Computed values

W Σ5(310) grain boundary with two B atoms
functional: VASP (PBEsol)
boundary energy: -2.42 J/m²
work of separation: 6.89 J/m²
boundary expansion: 0.463 Å

Σ11(113) boundary in aluminum decorated with two atoms of carbon
functional: our DFT code (PBE)
boundary energy: -0.143 J/m²
work of separation: 1.62 J/m²
boundary expansion: 0.322 Å

Al Σ11(113) grain boundary co-doped with Ni and Pt
functional: our DFT code (PBE)
boundary energy: 0.048 J/m²
work of separation: 1.69 J/m²
boundary expansion: 0.734 Å

calcium-decorated Σ5(310) boundary of iridium
functional: VASP (PBEsol)
boundary energy: 0.123 J/m²
segregation energy: -2.51 eV per solute
segregation energy of the least bound solute: -2.51 eV
boundary expansion: 1.14 Å

Y-doped Ag Σ11(113) grain boundary
functional: PBE
boundary energy: 0.096 J/m²
work of separation: 1.63 J/m²
segregation energy of the least bound solute: -0.265 eV
boundary expansion: 0.751 Å

Σ5(210) grain boundary in aluminum with co-segregated cobalt and nickel
functional: VASP (PBEsol)
boundary energy: -0.284 J/m²
segregation energy: -0.998 eV per solute
boundary expansion: 0.658 Å

Pt Σ5(310) with Bi
functional: our DFT code (PBE)
boundary energy: -0.225 J/m²
segregation energy: -1.72 eV per solute
segregation energy of the least bound solute: -1.72 eV

Nb Σ5(310) grain boundary with two C atoms
functional: our DFT code (PBE)
boundary energy: 0.210 J/m²
segregation energy: -1.10 eV per solute
embrittling potency: -0.933 eV per solute